crystal; case; functional; remark; BE(Mo 3d5/2) relative to the Fermi edge with single-line experimental calibration [eV]; Mo 3d5/2 binding energy shift relative to the substrate peak [eV]; Mo 3d5/2 XPS shift due to initial-state effects, measured from the substrate's own peak [eV]; Mo 3d5/2 core-level shift from the substrate line (final-state part only) [eV]
Mo(110)-(2×1) with 0.5 ML of O in threefold hollow sites; "surface Mo atom (bonded to O and 10 Mo, and to N of the adsorbate; 0.9 Å below the adsorbate-free surface's top heavy atom) beside intact adsorbed Hf(NEtMe)4, θ = 0.55 nm⁻²"; r²SCAN ΔSCF on r²SCAN+rVV10 geometries; "its lab check passed, but had no case like this; at best metastable, as a reacted form is lower"; 228.20; 0.30; 0.46; -0.16